formula  system  functional  remark  result
2H-MoS$_2$:Hf (P63/mmc, [Hf] = 7.7×10²⁰ cm⁻³, 4.17% of Mo sites)  bulk layered structure, periodically repeated neutral impurities, r2SCAN+rVV10 lattice of the pure host, spin-orbit coupling not included  LAK on r²SCAN+rVV10 geometries  not checked against measurements; its carriers just fill a band of the ordered array, and might be free in a random alloy  ΔE$_C$ on doping, lowest sublevel of the split edge -0.023 eV; unfolding weight of the lowest-energy CBM sublevel 25 %; conduction band edge shift ΔE$_c$ on doping (second-lowest split level) 0.033 eV; spectral weight of the second-lowest level of the split conduction band edge 33 %; doping-induced shift of the third-lowest sublevel of the split conduction band edge 0.090 eV; w$_3$ of the split conduction band minimum 36 %
InP (F-43m) with B on 1.56% of the In sites (3.1×10²⁰ cm⁻³)  periodic array of neutral dopants, at the undoped r2SCAN+rVV10 lattice, no spin-orbit coupling  TASK on r²SCAN geometries  not checked against measurements  ΔE$_C$ on doping, lowest sublevel of the split edge -0.137 eV; unfolding weight of the lowest-energy CBM sublevel 83 %; conduction band edge shift ΔE$_c$ on doping (second-lowest split level) 0.376 eV; spectral weight of the second-lowest level of the split conduction band edge 14 %
InAlP$_2$, P-4m2 phase, with 3.12% of P replaced by Te (6.8 × 10^20 cm^-3)  ordered alloy, periodic dopants in charge state q = 0, undoped lattice parameters from r2SCAN, w/o SOC  LAK on r²SCAN geometries  not checked against measurements  ΔE$_C$ on doping, lowest sublevel of the split edge -0.169 eV; unfolding weight of the lowest-energy CBM sublevel 44 %; conduction band edge shift ΔE$_c$ on doping (second-lowest split level) 0.025 eV; spectral weight of the second-lowest level of the split conduction band edge 50 %
4H-SiC (P63mc) with a substitutional V concentration of 3.0×10²¹/cm³ (6.25% of Si lattice sites)  periodic array of neutral dopants, site beside 4 C (quasi-cubic), at the undoped r2SCAN lattice, no spin-orbit coupling  LAK on r²SCAN geometries  not checked against measurements  shift upon doping of the lowest component of the split minority-spin CBM -0.167 eV; spectral weight of the lowest component of the split conduction band minimum in the minority-spin channel 19 %; doping-induced energy shift of the second-lowest CBM sublevel, minority spin -0.112 eV; spectral weight of the second-lowest minority-spin level derived from the conduction-band edge 51 %; energy shift with doping of the third-lowest level split from the conduction band edge (minority spin) 0.250 eV; minority-spin spectral weight of the third-lowest split conduction-band-edge level 12 %
HfS$_2$ (P-3m1) with 1.04% Cl substitution for S (3.1×10²⁰ cm⁻³)  bulk layered structure, periodically repeated neutral impurities, r2SCAN+rVV10 lattice of the pure host, spin-orbit coupling not included  TASK on r²SCAN+rVV10 geometries  not checked against measurements  ΔE$_C$ on doping, lowest sublevel of the split edge -0.036 eV; unfolding weight of the lowest-energy CBM sublevel 80 %; conduction band edge shift ΔE$_c$ on doping (second-lowest split level) 0.095 eV; spectral weight of the second-lowest level of the split conduction band edge 19 %
ZnSe (F-43m) at a substitutional Ga doping level of 6.9×10²⁰ cm⁻³ (Zn-site dopant fraction x = 3.12%)  periodically repeated neutral dopants, lattice constants fixed at the undoped r2SCAN values, no SOC  LAK on r²SCAN geometries  not checked against measurements; its carriers are neither clearly free nor bound; the conduction band edge is ill-defined  dopant-induced energy shift of the lowest level arising from conduction-band-edge splitting in the majority-spin channel -0.437 eV; spectral weight of the lowest sublevel of the split conduction band edge (majority spin) 51 %; doping-induced shift of the second-lowest majority-spin CBM sublevel 0.284 eV; majority-spin spectral weight of the second-lowest split conduction-band-edge level 47 %
2H-WS$_2$:Sn (P63/mmc, [Sn] = 7.7×10²⁰ cm⁻³, 4.17% of W sites)  bulk layered structure, periodically repeated neutral impurities, r2SCAN+rVV10 lattice of the pure host, spin-orbit coupling not included  LAK on r²SCAN+rVV10 geometries  not checked against measurements; its carriers are neither clearly free nor bound  ΔE$_C$ on doping, lowest sublevel of the split edge -0.184 eV; unfolding weight of the lowest-energy CBM sublevel 11 %; conduction band edge shift ΔE$_c$ on doping (second-lowest split level) -0.126 eV; spectral weight of the second-lowest level of the split conduction band edge 15 %; doping-induced shift of the third-lowest sublevel of the split conduction band edge 0.003 eV; w$_3$ of the split conduction band minimum 34 %
GaSb (F-43m) at a substitutional Mg doping level of 5.5×10²⁰ cm⁻³ (Ga-site dopant fraction x = 3.12%)  neutral dopant repeated periodically, cell clamped at the dopant-free r2SCAN+rVV10 lattice, SO coupling ignored  LAK on r²SCAN geometries  not checked against measurements  ΔE$_C$ on doping, lowest sublevel of the split edge 0.039 eV; unfolding weight of the lowest-energy CBM sublevel 82 %; conduction band edge shift ΔE$_c$ on doping (second-lowest split level) 0.312 eV; spectral weight of the second-lowest level of the split conduction band edge 10 %
GaAlAs$_2$ (P-4m2) doped with selenium to 6.8×10²⁰ cm⁻³ (3.12% of the arsenic sites)  ordered alloy, periodic dopants in charge state q = 0, undoped lattice parameters from r2SCAN, w/o SOC  r2SCAN meta-GGA  not checked against measurements  ΔE$_C$ on doping, lowest sublevel of the split edge -0.145 eV; unfolding weight of the lowest-energy CBM sublevel 36 %; conduction band edge shift ΔE$_c$ on doping (second-lowest split level) -0.038 eV; spectral weight of the second-lowest level of the split conduction band edge 50 %; doping-induced shift of the third-lowest sublevel of the split conduction band edge 0.029 eV; w$_3$ of the split conduction band minimum 11 %
GaAlAs2 (P-4m2) with Be on 6.25% of the Ga sites (6.8×10²⁰ cm⁻³)  ordered alloy, periodic array of neutral dopants, at the undoped r2SCAN lattice, no spin-orbit coupling  r2SCAN meta-GGA  not checked against measurements  ΔE$_C$ on doping, lowest sublevel of the split edge 0.036 eV; unfolding weight of the lowest-energy CBM sublevel 50 %; conduction band edge shift ΔE$_c$ on doping (second-lowest split level) 0.077 eV; spectral weight of the second-lowest level of the split conduction band edge 27 %; doping-induced shift of the third-lowest sublevel of the split conduction band edge 0.202 eV; w$_3$ of the split conduction band minimum 18 %
2H-WS$_2$:I (P63/mmc, [I] = 3.7×10²⁰ cm⁻³, 1% of S sites)  bulk layered structure, periodically repeated neutral impurities, r2SCAN+rVV10 lattice of the pure host, spin-orbit coupling not included  LAK on r²SCAN+rVV10 geometries  not checked against measurements; its carriers are neither clearly free nor bound; the conduction band edge is ill-defined  dopant-induced energy shift of the lowest level arising from conduction-band-edge splitting in the majority-spin channel -0.158 eV; spectral weight of the lowest sublevel of the split conduction band edge (majority spin) 48 %; doping-induced shift of the second-lowest majority-spin CBM sublevel 0.020 eV; majority-spin spectral weight of the second-lowest split conduction-band-edge level 29 %; energy shift with doping of the third-lowest level split from the conduction band edge (majority spin) 0.077 eV; spectral weight of the third-lowest component of the split conduction band edge, spin majority 15 %
cubic SrTiO$_3$ (Pm-3m) doped with W on 12.5% of the Ti sites (2.1×10²¹ cm⁻³)  periodically repeated neutral dopants, lattice constants fixed at the undoped r2SCAN values, no SOC  HSE06 on r²SCAN geometries  not checked against measurements  dopant-induced energy shift of the lowest level arising from conduction-band-edge splitting in the majority-spin channel -0.692 eV; spectral weight of the lowest sublevel of the split conduction band edge (majority spin) 60 %; doping-induced shift of the second-lowest majority-spin CBM sublevel 0.149 eV; majority-spin spectral weight of the second-lowest split conduction-band-edge level 38 %
2H-MoS$_2$:Tc (P63/mmc, [Tc] = 7.7×10²⁰ cm⁻³, 4.17% of Mo sites)  bulk vdW solid, neutral dopant array, undoped-host lattice parameters from r2SCAN+rVV10, site point group mm2, SOC off  LAK on r²SCAN+rVV10 geometries  not checked against measurements; another form is close in energy, and other methods may prefer it; the conduction band edge is ill-defined  shift upon doping of the lowest component of the split minority-spin CBM -0.131 eV; spectral weight of the lowest component of the split conduction band minimum in the minority-spin channel 20 %; doping-induced energy shift of the second-lowest CBM sublevel, minority spin -0.054 eV; spectral weight of the second-lowest minority-spin level derived from the conduction-band edge 24 %; energy shift with doping of the third-lowest level split from the conduction band edge (minority spin) 0.036 eV; minority-spin spectral weight of the third-lowest split conduction-band-edge level 44 %